Computed values

Q: What does optB86b-vdW give for RuAl2 (Fddd) (+1% biaxial strain in the (001) plane)?
A: The volume per atom is 14 A^3/atom.

Task: estimate the r2SCAN result for Al4CoCu4Ni (Cm) (at 1.5 gigapascals).
Answer: volume per atom 13 A^3/atom